1. the aqueous oxidation of the Ge-Si bond of Ge(SiH3)(OH)2-SiH3 (a cluster model of SiGe) by H2O2, 1 further explicit water, etchant at 1 mol/L, multistep oxidation: DLPNO-CCSD(T)/CBS//B3LYP-D4 plus ωB97M-V/SMD solvation (remark: this method missed its lab check; the change with temperature is unreliable; ωB97M-V's barriers for Ge and SiGe are far above those from measured etch rates) log10 of the Eyring rate per bond in s⁻¹ (80 °C, 1 mol/L of etchant) -3.8
2. reaction of the SiGe model cluster SiH(OH)$_2$-GeH$_3$ with HF$_2$⁻ and NH$_4$⁺ in water that breaks the Si–Ge bond, 3 additional explicit water molecules, 1 M preassociated etchant, associative pathway: LC-ωPBE-D3(BJ)/SMD//B3LYP-D4 (remark: this method missed its lab check; the change with temperature is unreliable; ωB97M-V's barriers for Ge and SiGe are far above those from measured etch rates) log10 of the Eyring rate per bond in s⁻¹ (80 °C, 1 mol/L of preassociated etchant) 1.3
3. H3PO4-induced splitting of AlCl2(H2O)-OAl(OH)2(H2O) (Al2O3 model cluster) at its Al–O bond under aqueous conditions, 3 additional explicit waters, etchant concentration 1 mol/L, via initial coordination of the entering group to the metal: ωB97M-V/C-PCM//B3LYP-D4 (remark: this method missed its lab check; the change with temperature is unreliable; the metal has fewer neighbors than in many solids, so may react far more easily than its film; the metal may hold too few waters; ωB97M-V's barriers on metals are below measured ones; forms with a further bridge, which can be much lower, were left out) log10 of the Eyring rate per bond in s⁻¹ (80 °C, 1 mol/L of etchant) 5.7, log10 of the Eyring rate per bond in s⁻¹ (160 °C, 1 mol/L of etchant) 6.9
4. the aqueous cleavage of the Ti-O bond of TiF3-OSi(OH)3 (a cluster model of a silicate of Ti) by HF, 3 further explicit waters, etchant at 1 mol/L, a path on which the metal first binds the new group: PBE0-D3(BJ)/SMD//B3LYP-D4 (remark: this method missed its lab check; the change with temperature is unreliable; the metal has fewer neighbors than in many solids, so may react far more easily than its film; the metal may hold too few waters; ωB97M-V's barriers on metals are below measured ones; forms with a further bridge, which can be much lower, were left out) log10 of the Eyring rate per bond in s⁻¹ (80 °C, 1 mol/L of etchant) 7.8
5. aqueous cleavage of the Si-Si bond of SiH(OSiH3)2-SiH3 (a cluster model of silicon's native oxide) by F⁻ with NH4⁺, 3 additional explicit water molecules, 1 M preassociated etchant, associative pathway: ωB97M-V/C-PCM//B3LYP-D4 (remark: this method missed its lab check; the change with temperature is unreliable; B3LYP-D4 and ωB97M-V disagree, so the saddle may be misplaced) log10 of the Eyring rate per bond in s⁻¹ (80 °C, 1 mol/L of preassociated etchant) 2.7
6. Si-Ge bond breaking by OH⁻(aq) in SiGe modeled as a SiH(GeH$_3$)(SiH$_3$)-GeH$_3$ cluster, plus 3 explicit H2O, etchant conc. 1 M, proceeding associatively: PBE0-D3(BJ)/SMD//B3LYP-D4 (remark: this method missed its lab check; the change with temperature is unreliable; ωB97M-V's barriers for Ge and SiGe are far above those from measured etch rates) log10 of the Eyring rate per bond in s⁻¹ (80 °C, 1 mol/L of etchant) 2.9
7. H$_3$PO$_4$-assisted hydrolysis of the Si–O bond in SiF$_3$-OAl(OH)$_2$(H$_2$O) (aluminum silicate cluster model) in aqueous solution, plus 3 explicit H2O, etchant conc. 1 M, proceeding associatively: r2SCAN-D4/SMD//B3LYP-D4 (remark: this method missed its lab check; the change with temperature is unreliable; the metal has fewer neighbors than in many solids, so may react far more easily than its film; the metal may hold too few waters; forms with a further bridge, which can be much lower, were left out) log10 of the Eyring rate per bond in s⁻¹ (80 °C, 1 mol/L of etchant) 5.1, log10 of the Eyring rate per bond in s⁻¹ (160 °C, 1 mol/L of etchant) 6.2
8. aqueous Si-N bond scission in Si(OH)$_3$-NHSiH$_3$ (a cluster representing silicon nitride) by H$_3$PO$_4$ in the presence of H$_3$O⁺, 3 additional explicit water molecules, 1 M preassociated etchant, associative pathway: PBE0-D3(BJ)/SMD//B3LYP-D4 (remark: this method missed its lab check; the change with temperature is unreliable; ωB97M-V's Si-N barriers are far below those from measured etch rates) log10 of the Eyring rate per bond in s⁻¹ (80 °C, 1 mol/L of preassociated etchant) 5.6, log10 of the Eyring rate per bond in s⁻¹ (160 °C, 1 mol/L of preassociated etchant) 4.9
9. Sn-O bond breaking by OH⁻(aq) in SnO$_2$ modeled as a SnF$_3$-OSn(OH)$_3$ cluster, 3 additional explicit water molecules, 1 M etchant, hydrolysis: r2SCAN-D4/SMD//B3LYP-D4 (remark: this method missed its lab check; the change with temperature is unreliable; the metal has fewer neighbors than in many solids, so may react far more easily than its film; the metal may hold too few waters; ωB97M-V's barriers on metals are below measured ones; forms with a further bridge, which can be much lower, were left out) log10 of the Eyring rate per bond in s⁻¹ (80 °C, 1 mol/L of etchant) 2.0
10. the aqueous oxidation of the Si-Si bond of SiH2(SiH3)-SiH3 (a cluster model of silicon) by HO2⁻, 2 further explicit waters, etchant at 1 mol/L, multistep oxidation: r2SCAN-D4/SMD//B3LYP-D4 (remark: this method missed its lab check; the change with temperature is unreliable) log10 of the Eyring rate per bond in s⁻¹ (80 °C, 1 mol/L of etchant) 6.7
11. aqueous-phase attack of the H$_2$F$_3$⁻ ion that cleaves the Si–N bond of Si(NH$_2$)(OH)$_2$-NH$_2$ (a cluster representing silicon nitride), plus 3 explicit H2O, etchant conc. 1 M, proceeding associatively: LC-ωPBE-D3(BJ)/SMD//B3LYP-D4 (remark: this method missed its lab check; the change with temperature is unreliable; ωB97M-V's Si-N barriers are far below those from measured etch rates) log10 of the Eyring rate per bond in s⁻¹ (80 °C, 1 mol/L of etchant) 7.4
12. Si(OH)$_2$F-NHSiH$_3$ + 2 HF reaction in water (Si–N cleavage, silicon nitride cluster model), 3 additional explicit water molecules, 1 M preassociated etchant, associative pathway: DLPNO-CCSD(T)/CBS//B3LYP-D4 plus ωB97M-V/SMD solvation (remark: this method missed its lab check; the change with temperature is unreliable; ωB97M-V's Si-N barriers are far below those from measured etch rates) log10 of the Eyring rate per bond in s⁻¹ (80 °C, 1 mol/L of preassociated etchant) 4.6
13. aqueous cleavage of the Si-O bond of Si(CH$_2$OH)(OH)$_2$-OSiH$_3$ (a cluster model of a low-k film or a silane's monolayer) by HF, plus 3 explicit H2O, etchant conc. 1 M, proceeding associatively: PBE0-D3(BJ)/SMD//B3LYP-D4 (remark: this method missed its lab check; the change with temperature is unreliable) log10 of the Eyring rate per bond in s⁻¹ (80 °C, 1 mol/L of etchant) 3.8
14. the aqueous cleavage of the Hf-O bond of Hf(OH)3-OTi(OH)3 (a cluster model of doped or mixed HfO2) by H3PO4, 3 further explicit waters, etchant at 1 mol/L, a path on which the metal first binds the new group: LC-ωPBE-D3(BJ)/SMD//B3LYP-D4 (remark: this method missed its lab check; the change with temperature is unreliable; the metal has fewer neighbors than in many solids, so may react far more easily than its film; the metal may hold too few waters; ωB97M-V's barriers on metals are below measured ones; forms with a further bridge, which can be much lower, were left out) log10 of the Eyring rate per bond in s⁻¹ (80 °C, 1 mol/L of etchant) 3.1, log10 of the Eyring rate per bond in s⁻¹ (160 °C, 1 mol/L of etchant) 4.6
15. aqueous cleavage of the Si-N bond of Si(NH$_2$)F$_2$-N(SiH$_3$)$_2$ (a cluster model of silicon nitride) by the HO$_2$⁻ anion with its O-O bond intact, plus 3 explicit H2O, etchant conc. 1 M, proceeding associatively: LC-ωPBE-D3(BJ)/SMD//B3LYP-D4 (remark: this method missed its lab check; the change with temperature is unreliable; probably overstates the barrier, as another protonated group would leave first; ωB97M-V's Si-N barriers are far below those from measured etch rates) log10 of the Eyring rate per bond in s⁻¹ (80 °C, 1 mol/L of etchant) 5.6
16. aqueous-phase oxidation of Cd(OH)(H$_2$O)$_2$-SeH (a model cluster for CdSe) with H$_2$O$_2$ at the Cd-Se bond, 3 extra explicit H2O, [etchant] = 1 M, multistep oxidation pathway: PBE0-D3(BJ)/SMD//B3LYP-D4 (remark: this method missed its lab check; the change with temperature is unreliable; the metal has fewer neighbors than in many solids, so may react far more easily than its film; the metal may hold too few waters; ωB97M-V's barriers on metals are below measured ones) log10 of the Eyring rate per bond in s⁻¹ (80 °C, 1 mol/L of etchant) -2.7
17. aqueous cleavage of the Si-O bond of Si(CH3)3-OH (a cluster model of a low-k organosilicate) by OH⁻, plus 3 explicit H2O, etchant conc. 1 M, proceeding associatively: PBE0-D3(BJ)/SMD//B3LYP-D4 (remark: this method missed its lab check; the change with temperature is unreliable) log10 of the Eyring rate per bond in s⁻¹ (80 °C, 1 mol/L of etchant) -0.9
18. Si–Br bond rupture by F⁻(aq) in the post-halogen-etch silicon model cluster Si(SiH$_3$)$_3$–Br, 1 explicit waters beyond the reactants, c(etchant) = 1 mol/L, associative: LC-ωPBE-D3(BJ)/SMD//B3LYP-D4 (remark: this method missed its lab check; the change with temperature is unreliable; rough, as its top isn't a saddle; with so few waters the barrier may be far off) log10 of the Eyring rate per bond in s⁻¹ (80 °C, 1 mol/L of etchant) 7.5
19. the aqueous cleavage of the Si-H bond of SiH2(GeH3)-H (a cluster model of SiGe) by HF2⁻ with NH4⁺, 3 further explicit waters, etchant at 1 mol/L, its parts already together, associative path: LC-ωPBE-D3(BJ)/SMD//B3LYP-D4 (remark: this method missed its lab check; the change with temperature is unreliable) log10 of the Eyring rate per bond in s⁻¹ (80 °C, 1 mol/L of preassociated etchant) -0.2
20. Si-N bond breaking by H$_2$PO$_4$⁻(aq) in SiCN modeled as a Si(CH$_3$)(NH$_2$)$_2$-NHSiH$_3$ cluster, plus 3 explicit H2O, etchant conc. 1 M, proceeding associatively: LC-ωPBE-D3(BJ)/SMD//B3LYP-D4 (remark: this method missed its lab check; the change with temperature is unreliable; probably overstates the barrier, as another protonated group would leave first; ωB97M-V's Si-N barriers are far below those from measured etch rates) log10 of the Eyring rate per bond in s⁻¹ (80 °C, 1 mol/L of etchant) 6.4, log10 of the Eyring rate per bond in s⁻¹ (160 °C, 1 mol/L of etchant) 6.8
21. the aqueous cleavage of the Si-C bond of SiF3-CH2F (a cluster model of a low-k film, as made or after a plasma) by water, 3 further explicit waters, in pure water, associative path: LC-ωPBE-D3(BJ)/SMD//B3LYP-D4 (remark: this method missed its lab check; the change with temperature is unreliable) log10 of the Eyring rate per bond in s⁻¹ (80 °C, in pure water) -7.5, log10 of the Eyring rate per bond in s⁻¹ (160 °C, in pure water) -5.2
22. the aqueous oxidation of the Ge-Ge bond of GeH3-GeH3 (a cluster model of germanium) by H2O2 with HCl, 3 further explicit waters, etchant at 1 mol/L, its parts already together, one-step oxidation: r2SCAN-D4/SMD//B3LYP-D4 (remark: this method missed its lab check; the change with temperature is unreliable; ωB97M-V's barriers for Ge and SiGe are far above those from measured etch rates) log10 of the Eyring rate per bond in s⁻¹ (80 °C, 1 mol/L of preassociated etchant) -3.0
23. aqueous-phase Ge–O bond scission by F⁻ in the Ge(OH)F$_2$-OSiH$_3$ model cluster for the oxide of SiGe, plus 3 explicit H2O, etchant conc. 1 M, proceeding associatively: ωB97M-V/C-PCM//B3LYP-D4 (remark: this method missed its lab check; the change with temperature is unreliable) log10 of the Eyring rate per bond in s⁻¹ (80 °C, 1 mol/L of etchant) 5.3
24. wet-chemical oxidation of the Si-H bond of SiH$_3$-H by H$_2$O$_2$ with added NH$_3$ in aqueous solution, 3 additional explicit water molecules, 1 M preassociated etchant, stepwise oxidation: ωB97M-V/C-PCM//B3LYP-D4 (remark: this method missed its lab check; the change with temperature is unreliable) log10 of the Eyring rate per bond in s⁻¹ (80 °C, 1 mol/L of preassociated etchant) -5.3
25. the aqueous cleavage of the Si-O bond of SiF3-OAl(OH)2(H2O) (a cluster model of a silicate of Al) by HF, 3 further explicit waters, etchant at 1 mol/L, associative path: r2SCAN-D4/SMD//B3LYP-D4 (remark: this method missed its lab check; the change with temperature is unreliable; the metal has fewer neighbors than in many solids, so may react far more easily than its film; the metal may hold too few waters; forms with a further bridge, which can be much lower, were left out) log10 of the Eyring rate per bond in s⁻¹ (80 °C, 1 mol/L of etchant) 7.2
26. aqueous-phase attack of the H$_2$PO$_4$⁻ ion that cleaves the Si–N bond of SiH(OH)$_2$-NHSiH$_3$ (a cluster representing silicon nitride), plus 3 explicit H2O, etchant conc. 1 M, proceeding associatively: r2SCAN-D4/SMD//B3LYP-D4 (remark: this method missed its lab check; the change with temperature is unreliable; ωB97M-V's Si-N barriers are far below those from measured etch rates) log10 of the Eyring rate per bond in s⁻¹ (80 °C, 1 mol/L of etchant) 3.2, log10 of the Eyring rate per bond in s⁻¹ (160 °C, 1 mol/L of etchant) 3.1
27. the aqueous cleavage of the Si-O bond of Si(CH3)2F-OSiH3 (a cluster model of a low-k organosilicate) by water (helped by H3PO4), 3 further explicit waters, etchant at 1 mol/L, associative path: r2SCAN-D4/SMD//B3LYP-D4 (remark: this method missed its lab check; the change with temperature is unreliable) log10 of the Eyring rate per bond in s⁻¹ (80 °C, 1 mol/L of etchant) -0.8, log10 of the Eyring rate per bond in s⁻¹ (160 °C, 1 mol/L of etchant) -0.2
28. Hf-O hydrolysis step in acidic wet etching of HfO$_2$ (modeled by the HfF$_3$-OHf(OH)$_3$ cluster) with aqueous H$_3$O⁺, 3 additional explicit water molecules, 1 M etchant, hydrolysis: ωB97M-V/C-PCM//B3LYP-D4 (remark: this method missed its lab check; the change with temperature is unreliable; the metal has fewer neighbors than in many solids, so may react far more easily than its film; the metal may hold too few waters; ωB97M-V's barriers on metals are below measured ones; forms with a further bridge, which can be much lower, were left out) log10 of the Eyring rate per bond in s⁻¹ (80 °C, 1 mol/L of etchant) 1.1, log10 of the Eyring rate per bond in s⁻¹ (160 °C, 1 mol/L of etchant) 3.3
29. cleavage of the Si-H bond of SiH$_2$(CH$_3$)-H (a cluster model of hydrogen-rich SiC or SiCO) by OH⁻ in aqueous solution, plus 3 explicit H2O, etchant conc. 1 M, proceeding associatively: r2SCAN-D4/SMD//B3LYP-D4 (remark: this method missed its lab check; the change with temperature is unreliable) log10 of the Eyring rate per bond in s⁻¹ (80 °C, 1 mol/L of etchant) 2.5
30. the aqueous cleavage of the Si-N bond of Si(OH)3-NHSiH3 (a cluster model of silicon nitride) by H3PO4, 2 further explicit waters, etchant at 1 mol/L, associative path: LC-ωPBE-D3(BJ)/SMD//B3LYP-D4 (remark: this method missed its lab check; the change with temperature is unreliable; ωB97M-V's Si-N barriers are far below those from measured etch rates) log10 of the Eyring rate per bond in s⁻¹ (80 °C, 1 mol/L of etchant) 5.7, log10 of the Eyring rate per bond in s⁻¹ (160 °C, 1 mol/L of etchant) 5.2
31. aqueous-phase reaction of OH⁻ with Ge(GeH$_3$)(OH)$_2$-GeH$_3$ (Ge cluster model) that breaks the Ge-Ge bond, plus 2 explicit H2O, etchant conc. 1 M, proceeding associatively: LC-ωPBE-D3(BJ)/SMD//B3LYP-D4 (remark: this method missed its lab check; the change with temperature is unreliable; ωB97M-V's barriers for Ge and SiGe are far above those from measured etch rates) log10 of the Eyring rate per bond in s⁻¹ (80 °C, 1 mol/L of etchant) 1.3
32. Si–Si bond rupture in aqueous medium with NH$_2$O⁻ as the etching species (silicon represented by the cluster SiH$_2$(OH)–SiH$_3$), plus 3 explicit H2O, etchant conc. 1 M, proceeding associatively: ωB97M-V/C-PCM//B3LYP-D4 (remark: this method missed its lab check; the change with temperature is unreliable) log10 of the Eyring rate per bond in s⁻¹ (80 °C, 1 mol/L of etchant) 8.2